DFT-r2SCAN run on Sr2ZnReO6 (space group Fm-3m) finished: density of states within about 0.2 eV of the Fermi level = 0.403 states/eV per atom, spin polarisation near the Fermi level = 99.97 %, largest spin moment on one atom = 0.791 μB
PET-MAD-S 1.6+D3(BJ) (machine-learned potential) run on InAlSb2 (space group P-4m2) finished: energy relative to the F-43m structure = -4.05 meV/atom
PET-MAD-S 1.6 (machine-learned potential) run on WTi3Si4 (space group Pmm2) finished: volume = 14.6 Å³/atom
r²SCANh run on cubic BaSrHfTiO₆ (space group #216), ε_biax = -0.75% in the (001) plane finished: calculated band gap = 3.80 eV